Calculated properties

compound & space group & system & method & K$_0$ [GPa] & experiment \\
\hline
NiIn$_2$S$_4$ thiospinel & - & - & PET-OMat-S (machine-learned potential) & 69 & - \\
Ga$_2$SeS & R3m & - & PBE+D3(BJ) & 33 & - \\
BAl$_2$As$_2$Sb & Imm2 & - & GGA-PBEsol & 80 & - \\
PTaO4 & Cmmm & - & MACE-MPA-0 (machine-learned potential) & 136 & - \\
cubic spinel CdCr$_2$O$_4$ & - & - & GGA-PBEsol & 184 & - \\
BaCaSn2O6 & Fm-3m & on the lattice of BaCaTi2O6 & GGA-PBEsol & 267 & - \\
Hf$_2$SSe$_3$ & P3m1 & - & PET-OMat-S+D3(BJ) (machine-learned potential) & 40 & - \\
Co$_2$Ni$_2$Si$_7$Ge & Fmm2 & - & PET-OMat-S (machine-learned potential) & 147 & - \\
Ni$_2$SbBr & P$\bar{4}$m2 & - & PET-OMat-S (machine-learned potential) & 54 & - \\
Pt$_3$Pd$_5$ & Cmm2 & - & EAM (force field) & 256 & - \\
GaYN2 & R3m & - & GGA-PBE & 118 & - \\
HgCd$_2$STe$_2$ & P3m1 & - & PET-OMat-S (machine-learned potential) & 38 & - \\
Ga3AlP4 & P-4m2 & - & PET-MAD-S 1.6 (machine-learned potential) & 79 & - \\
cubic ZrO$_2$ & Fm$\bar{3}$m & - & GGA-PBEsol & 255 & ZrO2 (cubic, Fm-3m): bulk modulus 239 GPa (film, nanostructure, nanocrystalline, 5-10 nm grains, stabilizer-free, derived from indentation, nanoindentation) \\
WZ GaAs & - & - & AM05 & 66 & GaAs (F-43m): bulk modulus 75.4 GPa (single crystal, 298 K, from single-crystal elastic constants) \\
Ga$_2$PAs & P$\bar{4}$m2 & fixed In$_2$PAs cell & LDA & 27 & - \\
CaHfTa2O8 & P2 & - & MACE-MPA-0 (machine-learned potential) & 145 & - \\
ZrAg & R$\bar{3}$m & - & EAM (force field) & 109 & - \\
Au$_2$In$_3$Ag & R3m & - & PET-OMAD-S (machine-learned potential) & 74 & - \\
Ba4TlCdSn2 & R-3m & - & SevenNet-0 (machine-learned potential) & 20 & - \\
LaScAl$_2$O$_6$ & P4/mmm & - & MACE-MPA-0 (machine-learned potential) & 199 & - \\
WMo3S8 & Pmm2 & - & SevenNet-0+D3(BJ) (machine-learned potential) & 72 & - \\
LiTiO$_3$ & P4mm & - & MACE-MPA-0 (machine-learned potential) & 113 & - \\
Hg$_3$Mg$_3$SeTe$_5$ & P3m1 & - & PET-OMat-S (machine-learned potential) & 35 & - \\
In$_2$TeSe & R3m & - & PET-OMAD-S+D3(BJ) (machine-learned potential) & 33 & - \\
Ga$_8$Se$_5$S$_3$ & P3m1 & - & PET-OMat-S+D3(BJ) (machine-learned potential) & 33 & - \\
In2GeSiO7 & Cm & - & SevenNet-l3i5 (machine-learned potential) & 132 & - \\
rock salt ScP & - & - & GGA-PBEsol & 104 & - \\
FeCoPtNi & Pmmm & - & PET-OMat-S (machine-learned potential) & 178 & - \\
In2AlNAs2 & P3m1 & - & MACE-MPA-0 (machine-learned potential) & 72 & - \\
Fe$_4$CoPdNi$_2$ & Amm2 & - & EAM (force field) & 140 & - \\
RbTlTe$_2$ & P6$_3$/mmc & - & WC & 27 & - \\